| compound | symmetry | method | remark | computed E_g [eV] | experiment |
|---|---|---|---|---|---|
| Hg5Ir3Te6 | Cmcm, orthorhombic | r2SCAN | - | 0.00 | - |
| Pd2Ag4Sn | Cmmm, orthorhombic | r2SCAN+rVV10 | - | 0.00 | - |
| wurtzite-derived Mg2SbN3 | - | HSE06 | - | 2.70 | - |
| Nd2CuInS5 | Pnma, orthorhombic | HSE06 | 4f levels left out | 1.87 | - |
| Li2MoN2 | P63/mmc, hexagonal | r2SCANh | - | 1.07 | - |
| Ga5Rh3GeO14 | R3, rhombohedral | DD-r2SCANH with spin-orbit coupling | - | 4.24 | - |
| MgZn2BeTe4 | Pmn21, orthorhombic | r2SCAN+rVV10 | - | 2.25 | - |
| Au3Ti7N5 | P3m1, trigonal | r2SCAN | - | 0.00 | - |
| ordered Mg0.25Cd0.75Te | P-43m, cubic | HSE06 | - | 1.93 | - |
| Cu16ZnGa6ZrB8S32 | P1 | r2SCANh | - | 1.33 | - |
| CaHf2SnS6 | C2/m, monoclinic | HSE06 | - | 2.01 | - |
| LiCdInO3 | Imm2, orthorhombic | HSE06 | - | 2.26 | - |
| Li11AgZr4Nb4Te8O48 | P1 | r2SCANh | - | 2.88 | - |
| Ti8Ge15WO48 | P1, triclinic | HSE06 | - | 1.63 | - |
| Sr2Ta2O7 | Cmcm, orthorhombic | HSE06 | - | 4.46 | band gap 4.6 eV (powder) |
| Li6GeTe | I41/amd, tetragonal | r2SCAN+rVV10 | - | 0.72 | - |